DFT results

[r2SCAN meta-GGA] tungsten silicide (I4/mmm), unsupported (110) film with a thickness of 1.14 nm, made, 5-atomic-layer slab, ordered F adsorption on the top side at a coverage of 5.6 × 10¹⁴ atoms/cm² (remark: magnetic here, unlike the bulk, perhaps spuriously; functionals differ widely on its moments): maximum atomic magnetic moment = 0.14 μ_B, minimum local magnetic moment (negative if antiparallel to the largest) = 0.00 μ_B, sum of local magnetic moments per 16-atom cell = 0.21 μ_B
[RPBE on rescaled r²SCAN geometries] Ni2Al3 intermetallic (P-3m1), freestanding 0.47-nm-diameter nanowire oriented along the [10-10] direction, 9 atoms/cell, cell formula Al5Ni4 (remark: partly reconstructed from the ideal cut; functionals differ widely on its moments; its moments gain little, and may vanish with more k-points): maximum atomic magnetic moment = 0.00 μ_B
[RPBE on rescaled r²SCAN geometries] OsAl (Pm-3m), free-standing 0.21 nm thick (110) film, 1 atomic layer (remark: the relaxation wasn't fully converged): maximum atomic magnetic moment = 1.33 μ_B, minimum local magnetic moment (negative if antiparallel to the largest) = -0.02 μ_B, sum of local magnetic moments per 2-atom cell = 1.31 μ_B
[RPBE on rescaled r²SCAN geometries] Os2Al3 intermetallic (I4/mmm), freestanding 0.63-nm-diameter nanowire oriented along the [110] direction, 10 atoms/cell, cell formula Al6Os4 (remark: functionals differ widely on its moments): maximum atomic magnetic moment = 0.00 μ_B
[RPBE on rescaled r²SCAN geometries] tantalum heminitride (P-3m1), freestanding 0.62-nm-diameter nanowire oriented along the [10-10] direction, 12 atoms/cell, cell formula Ta8N4: maximum atomic magnetic moment = 0.14 μ_B, minimum local magnetic moment (negative if antiparallel to the largest) = 0.00 μ_B, sum of local magnetic moments per 12-atom cell = 0.92 μ_B